{"formula": "BaWO3", "sg": "Pm-3m", "xc": "DFT-r2SCAN", "shear modulus μ [GPa]": 95.1, "elastic modulus (E) [GPa]": 246}